Computed values

According to PET-OMat-S+D3(BJ) (machine-learned potential), ordered Mg₀.₅Cd₀.₅Te (space group #122) has a volume of 34 Å3/atom.